Computed values

When Sr3Se2Te [P-3m1] is calculated with PET-OMAD-S (machine-learned potential) (remark: without LO-TO splitting), the highest phonon wavenumber at q = 0 (without LO–TO splitting) is 175 1/cm.
When WAs2 [C2/m] (-1.2% (010) biaxial strain) is calculated with PET-OMat-S (machine-learned potential) (remark: without LO-TO splitting), the highest phonon wavenumber at q = 0 (without LO–TO splitting) is 305 1/cm.
We ran HSE06+D3(BJ) on GeBiTe3 [R-3] (+3% uniaxial deformation along [1-100]) (remark: without LO-TO splitting) and found that its highest phonon wavenumber at q = 0 (without LO–TO splitting) is 301 1/cm.
We ran GGA-PBEsol on Co4Ni [Immm] (-1.2% biaxial strain in the (100) plane) (remark: without LO-TO splitting) and found that its highest phonon wavenumber at q = 0 (without LO–TO splitting) is 279 1/cm.
When Sn2S3Se [P-1] (+1.6% biaxial strain in the (100) plane) is calculated with r²SCAN+D3(BJ) (remark: without LO-TO splitting), the highest phonon wavenumber at q = 0 (without LO–TO splitting) is 320 1/cm.
When BaCaZn [P4/nmm] is calculated with GGA-PBEsol (remark: without LO-TO splitting), the highest phonon wavenumber at q = 0 (without LO–TO splitting) is 167 1/cm.
When SrHfF6 [Fm-3m] (R-3 starting geometry) is calculated with r²SCAN (remark: without LO-TO splitting), the highest phonon wavenumber at q = 0 (without LO–TO splitting) is 629 1/cm.
We ran HISS on VMoN [P4/nmm] (remark: without LO-TO splitting) and found that its highest phonon wavenumber at q = 0 (without LO–TO splitting) is 673 1/cm.
When InAsS3 [C2/m] is calculated with r²SCAN+D3(BJ) (remark: without LO-TO splitting), the highest phonon wavenumber at q = 0 (without LO–TO splitting) is 353 1/cm.
When Ca2AuCuP2 [P-6m2] is calculated with GGA-PBEsol (remark: without LO-TO splitting), the highest phonon wavenumber at q = 0 (without LO–TO splitting) is 306 1/cm.
We ran r²SCAN+D3(BJ) on Zr2S3Se [P-3m1] (remark: without LO-TO splitting) and found that its highest phonon wavenumber at q = 0 (without LO–TO splitting) is 324 1/cm.
We ran r²SCAN on BaFe2Si2N [I4/mmm] (remark: without LO-TO splitting) and found that its highest phonon wavenumber at q = 0 (without LO–TO splitting) is 889 1/cm.
We ran r²SCAN on FeCu3C6N6 [P-31m] (remark: without LO-TO splitting) and found that its highest phonon wavenumber at q = 0 (without LO–TO splitting) is 2164 1/cm.
We ran PET-OMat-S (machine-learned potential) on AlB2PAs2 [Imm2] (+3.6% uniaxial deformation along [010]) (remark: without LO-TO splitting) and found that its highest phonon wavenumber at q = 0 (without LO–TO splitting) is 641 1/cm.
We ran GGA-PBEsol on SrMgAl2Ge2 [P-3m1] (remark: without LO-TO splitting) and found that its highest phonon wavenumber at q = 0 (without LO–TO splitting) is 286 1/cm.
When InGa4AlAs6 [P3m1] is calculated with GGA-PBEsol (remark: without LO-TO splitting), the highest phonon wavenumber at q = 0 (without LO–TO splitting) is 362 1/cm.